DFT results

crystal  symmetry  functional  elastic tensor component C<sub>44</sub> [GPa]  Poisson's ratio (Voigt–Reuss–Hill average)  v<sub>L</sub> (polycrystal) [km/s]  transverse elastic wave velocity in the polycrystal [km/s]  Debye temperature Θ<sub>D</sub> from the average sound velocity [K]
Pb3Cd2Se5  R-3m  SevenNet-0 (machine-learned potential)  25.37  0.333  3.172  1.589  176.1